Simulation summary

## Co5B16 [No. 51], (100)-oriented surface, terminated by 2 B, with B beneath
DFT-r2SCAN results
workfunction: 5.81 eV

## CuIn [No. 191], (10-11)-oriented surface, terminated by 2 Cu, with In beneath
DFT-r2SCAN results
workfunction: 4.18 eV

## Y4Co4Ga [No. 12], (100)-oriented surface, Y-terminated, with Y and Co beneath
DFT-r2SCAN results
workfunction: 2.58 eV

## Sc3P [No. 62], (001)-oriented surface, terminated by 3 Sc, with P beneath
DFT-r2SCAN results
workfunction: 2.96 eV

## ZrFe5P3 [Pnma], (100) surface, ending in Fe over P
DFT-r2SCAN results
workfunction: 4.34 eV

## Ca2In9Ga [P4/mmm], (101) surface, ending in Ga (out of InGa) over half a plane of In and CaIn
DFT-r2SCAN results
workfunction: 3.74 eV

## Cr3SnN [No. 115], (110)-oriented surface, terminated by a half-occupied layer of Cr, with CrSnN beneath
DFT-r2SCAN results
workfunction: 4.06 eV

## TaSb2 [C2/m], (10-1) surface, ending in Sb over Sb and Ta
DFT-r2SCAN results
workfunction: 4.86 eV

## Zr3Zn3N [No. 227], (100)-oriented surface, terminated by a half-occupied layer of Zr, with Zr beneath
DFT-r2SCAN results
workfunction: 3.23 eV

## Sr2IrPd3Sn4 [No. 115], (001)-oriented surface, Sr-terminated, with Sn beneath
DFT-r2SCAN results
workfunction: 1.77 eV

## CeIr2 [Fd-3m], (110) surface, ending in Ir over CeIr
DFT-r2SCAN results
workfunction: 4.45 eV

## Y2Ni2Sn [No. 71], (011)-oriented surface, YNi-terminated, with Sn beneath
DFT-r2SCAN results
workfunction: 2.96 eV

## CaAuAl4Ge2 [No. 166], (0001)-oriented surface, terminated by a half-occupied layer of Ca, with Ge beneath
DFT-r2SCAN results
workfunction: 2.19 eV

## CrRhSnO6 [P42nm], (001) surface, ending in half a plane of SnO2 over RhO2
DFT-r2SCAN results
workfunction: 5.35 eV

## La4SiAs2 [No. 122], (110)-oriented surface, terminated by a half-occupied layer of Si, with LaAs beneath
r²SCAN+rVV10 results
workfunction: 3.20 eV

## beta-Mn3Al9Si, (10-11)-oriented surface, terminated by 2 Al, with Al beneath
DFT-r2SCAN results
workfunction: 4.42 eV

## Ag3Zn5 [No. 65], (001)-oriented surface, AgZn3-terminated, with Ag2Zn2 beneath
DFT-r2SCAN results
workfunction: 4.51 eV

## Zr4Pd2O [Fd-3m], (100) surface, ending in half a plane of Zr over Zr
DFT-r2SCAN results
workfunction: 3.46 eV

## Y3MgRuIr2Zn2 [Amm2], (011) surface, ending in Ir over Y
DFT-r2SCAN results
workfunction: 3.60 eV

## Ba3In2Al3 [P63/mmc], (10-11) surface, ending in Ba (out of BaAl) over Al (out of BaAl) and Ba
DFT-r2SCAN results
workfunction: 2.51 eV

## FeRh4Si2 [No. 166], (01-12)-oriented surface, terminated by a half-occupied layer of Fe, with 2 Rh beneath
DFT-r2SCAN results
workfunction: 4.21 eV

## Y2FeGa8 [P4/mmm], (100) surface, ending in 5 Ga over Y2FeGa3
DFT-r2SCAN results
workfunction: 4.39 eV

## Ni2MnIn [No. 225], (111)-oriented surface, terminated by a half-occupied layer of Ni, with In beneath
DFT-r2SCAN results
workfunction: 4.34 eV

## Ti5NbSb2 [No. 115], (001)-oriented surface, Sb-terminated, with 2 Ti beneath
DFT-r2SCAN results
workfunction: 3.77 eV

## La3Cu4P4O2 [No. 139], (101)-oriented surface, terminated by a half-occupied layer of La, with Cu beneath
DFT-r2SCAN results
workfunction: 3.21 eV

## ErNi2B2 [No. 15], (101)-oriented surface, NiB-terminated, with Er beneath
DFT-r2SCAN results
workfunction: 4.02 eV

## skutterudite Co2Ge3S3 [No. 148], (10-11)-oriented surface, GeS2-terminated, with Ge beneath
DFT-r2SCAN results
workfunction: 4.74 eV

## Bi6NbO12 [No. 148], (21-34)-oriented surface, terminated by 4 O, with Bi6NbO4 beneath
DFT-r2SCAN results
workfunction: 5.27 eV

## Ag2HgSnTe2S2 [No. 42], (001)-oriented surface, terminated by a half-occupied layer of Ag, with 2 S beneath
r²SCAN+rVV10 results
workfunction: 5.25 eV

## laurite (ruthenium disulphide), (111)-oriented surface, terminated by 3 S, with S beneath
DFT-r2SCAN results
workfunction: 5.83 eV

## YbPdGa [No. 62], (100)-oriented surface, terminated by a half-occupied layer of Yb, with Yb beneath
DFT-r2SCAN results
workfunction: 2.66 eV

## CuHgInTe3 [No. 8], (100)-oriented surface, HgTe-terminated, with CuTe beneath
r²SCAN+rVV10 results
workfunction: 5.19 eV